compound  space group  method  net magnetization [μB/atom]
Y4OSe3  I4/mmm  r²SCAN  0.00